crystal & case & theory & remark & result \\
\hline
bare MgO (100) substrate & surface Mg atom (bonded to 5 O; 2.2 Å below the adsorbate-free surface's top heavy atom) beside reacted NF3 (split into FN (on Mg and O) and 2 × F (on Mg)), adsorbed at an areal density of 0.71/nm² & HSE06 ΔSCF on r2SCAN+rVV10 geometries & its lab check passed, but had no case like this; its calibration, in a metal, may not carry over; other products may be lower & binding energy Eb of the magnesium 2p3/2 level with respect to the vacuum level of the surface without adsorbates (calibrated to one measured line) 53.67 eV \\
hydroxylated anatase TiO2(001) surface (4.7 terminal OH/nm²) & Mg atom (in C5H5Mg; bonded to 5 C, and to 3 O of the surface) of the adsorbed product of the step O-H* + MgCp2 → O-Mg(C5H5)* + CpH, adsorbed at an areal density of 0.78/nm² & r2SCAN ΔSCF on r2SCAN+rVV10 geometries & its lab check passed, but had no case like this; the real surface's full reconstruction is left out; its calibration, in a metal, may not carry over; the product may have lower forms & binding energy Eb of the magnesium 2p3/2 level with respect to the vacuum level of the surface without adsorbates (calibrated to one measured line) 55.53 eV \\
bare Ir(111) & Mg atom (in C5H5Mg; bonded to 5 C, and to 3 Ir of the surface) of reacted MgCp2 (split into C5H5Mg (on Ir) and C5H5 (on Ir)), coverage 0.98 per nm² & PBEsol ΔSCF on r2SCAN+rVV10 geometries & its lab check passed, but had no case like this; its calibration, in a metal, may not carry over; other products may be lower & binding energy of the Mg 2p3/2 photoemission line (zero at the Fermi level, calibrated using one measured line) 49.45 eV \\